Simulation summary

At the PBE+D3(BJ) level, SnCdGe2O7 in C2 (remark: doubtful: it includes the strain energy of another functional's geometry) shows a heat of formation of -1.6 eV per atom.

According to GGA-PBE, Al4Ga4N5P3 in Pm has a bulk modulus K of 122 GPa.

At the SevenNet-0+D3(BJ) (machine-learned potential) level, a rutile TiO2(101) slab in P4_2/mnm (9.9 Å thin film) shows a surface energy γ of 1.2 J/m^2. In experiments on TiO2 (rutile, P42/mnm), the mean surface energy is 2.2 J/m² (surface enthalpy).

At the GGA-PBE level, CsPbI2Cl in P4/mmm shows a heat of formation of -1.3 eV per atom.

According to r2SCAN meta-GGA, a nanosheet of ScGe2SbSe5 (remark: doubtful) has a conduction band minimum below the vacuum level of 5.6 eV.

According to GGA-PBEsol, a (001)-oriented slab of Sr2AuC (strontium gold carbide) (≈10 Å thick, Au → Hg substitution at the outermost Au sites) has a WF of 2.9 eV.

At the HSE06 hybrid DFT level, a nanosheet of Ga2In2Te3Se (remark: doubtful) shows an ionization energy of 5.8 eV.

According to MACE-MPA-0 (machine-learned potential), the (010) surface plane of Ti-Mo compound TiMo in Cmmm (13.8 Å thin film) has a surface energy γ of 2.2 J/m^2.